Simulation summary

Crystal & System & Functional & Zero-point correction to the barrier height measured from the adsorbed reactants [eV] & Zero-point energy correction to the transition-state energy relative to the separated reactants [eV] & ZPE correction to the pre-reaction adsorption energy [eV] & Zero-point energy correction to the reaction energy (separated reactants to separated products) [eV] \\
\hline
α-cristobalite SiO2(101) with 4.9 single silanols per nm² & reaction O-Si(NMe2)3* + NH3 → O-Si(NH2)(NMe2)2* + HNMe2 (co-reactant's ligand exchange; following O-H* + Si(NMe2)4 → O-Si(NMe2)3* + HNMe2; the grafted Si is bonded to one O of the surface), 1.63 nm² cell & r²SCAN+rVV10 & 0.12 & 0.20 & 0.08 & 0.06 \\